Calculated properties

tetragonal Sr2AlNbO6 (strontium aluminum niobate) in P4/mmm by PET-OMat-S (machine-learned potential) -> shear modulus (VRH average) 105.2 GPa, Hill-averaged Young's modulus 259.7 GPa, single-crystal elastic constant C11 321.6 GPa, single-crystal elastic constant C12 86.75 GPa, single-crystal elastic constant C13 96.05 GPa, single-crystal elastic constant C33 271.6 GPa
monoclinic Ti6CN5 in P2/m, +3% [010] uniaxial strain by r²SCAN -> distance from N to its farthest first-shell neighbor 2.177 angstrom, mean transverse strain ε_trans -0.649 %
rock-salt caesium chloride in Fm-3m by HSE06@PBE -> calculated band gap 6.26 eV [experiment: CsCl (CsCl type, Pm-3m): band gap = 8.3 eV (mostly low-temperature values)]
orthorhombic manganese niobium oxide MnNbO4 in Cmmm, pressurized to 15 GPa by CHGNet 0.3.0 (machine-learned potential) (remark: doubtful: it relaxed to a cell whose proportions differ from the given one's by over 8%) -> volume 10.7 Å^3/atom
CsTlTiCl6 in P3m1 by GGA-PBEsol -> bulk elastic modulus 10 GPa
orthorhombic iron nickel boride FeNiB2 in Pmc21, +1.6% [010] uniaxial strain by GGA-PBEsol (remark: doubtful) -> electronic density of states near the Fermi level (within about 0.2 eV) 0.231 states/eV per atom
orthorhombic chromium tantalum sulfide CrTaS4 in Cmmm by GGA-PBE -> electronic density of states near the Fermi level (within about 0.2 eV) 0.382 states/eV per atom, electron spin polarization in an energy window around EF 49.26 %, largest local magnetic moment (spin contribution) 2.308 Bohr magnetons
rhombohedral BiFeO3 (bismuth iron oxide) in R3m by RPBE -> electronic density of states near the Fermi level (within about 0.2 eV) 0.551 states/eV per atom, electron spin polarization in an energy window around EF -60.00 %, largest local magnetic moment (spin contribution) 2.860 Bohr magnetons [experiment: BiFeO3 (R3c): ordered moment = 3.8 μB (for Fe, approximate)]